Mg2Na2F7 [Fd-3m, cubic]; r2SCAN; spontaneous magnetization: 0.086 T; electron spin polarisation at εF: -100 %